Calculated properties

| Crystal | Theory | d_TS(Hf-N), breaking bond [Å] | Magnitude of the TS imaginary frequency with the slab atoms held fixed [cm-1] | Transition-state net Bader charge of the adsorbate [e] | E_ZPE(TS) − E_ZPE(IS) [eV] |
|---|---|---|---|---|---|
| the reaction Hf(N(CH3)2)2(NH3)(Cp)* → Hf(N(CH3)2)2(Cp)* + NH3* on Hf/N-terminated HfN(100) | rev-vdW-DF2 | 3.50 | 79 | -0.74 | -0.05 |